Simulation summary

## HfZrO4 (hafnium zirconium oxide) (space group Cmmm), +2.25% shear strain between [100] and [010]
GW (G0W0 from PBE) results
calculated smallest direct gap: 5.176 eV

## Zr2Ti2NbN5 (zirconium titanium niobium nitride) (space group Immm), -1.5% biaxial strain in the (100) plane
LAK results
density of states within about 0.2 eV of the Fermi level: 0.404 states/eV per atom